DFT results

crystal; symmetry; case; theory; remark; ¹⁷⁷Hf A-tensor eigenvalue of smallest magnitude [MHz]; ¹⁷⁷Hf principal hyperfine coupling constant (middle by magnitude) [MHz]; largest-magnitude principal value of the ¹⁷⁷Hf hyperfine tensor [MHz]
monoclinic HfO2; -; La_{Hf}–W_{Hf} complex, charge -1, spin 1, about C1 symmetry, nucleus: Hf with 7 O at 1.98 to 2.35 Å, 3.46 Å from the atom with the most spin; HSE06; "hardly checked against measurements for such a metal; the isotropic part lacks core polarization"; 4.44; 4.94; 5.97
hafnon (HfSiO4); -; La_{Hf}–La_{Hf} complex, charge 0, spin 1, about C1 symmetry, nucleus: Hf with 8 O at 2.03 to 2.30 Å, 2.09 Å from the atom with the most spin; HSE06; "the defect's images may have set the spin's place; the isotropic part lacks core polarization"; -8.39; -8.84; -9.50
ordered Hf0.5Zr0.5O2; Pc; Ti_{Hf}–H_{i} complex, polar orthorhombic phase, Hf and Zr in alternate (001) planes, charge -3, spin 1, about C1 symmetry, nucleus: Hf with 7 O at 2.06 to 2.23 Å, 3.47 Å from the atom with the most spin; HSE06; "hardly checked against measurements for such a metal; the isotropic part lacks core polarization"; 4.57; 4.89; 5.10
AlN; -; Hf_{Al}–N_{i} complex, charge +1, spin 1/2, about C1 symmetry, nucleus: Hf with 6 N at 2.02 to 2.68 Å, part of the defect, 2.05 Å from the atom with the most spin; HSE06; the isotropic part lacks core polarization; -12.9; -17.5; -17.8